Computed values

## hexagonal gallium nitride (0001)A grown on zirconium disulfide (0001)
r²SCAN+rVV10 results
work of separation (WoS): 1.36 J/m2
shortest interatomic distance across the interface: 1.68 angstrom
interfacial dipole: -0.750 eV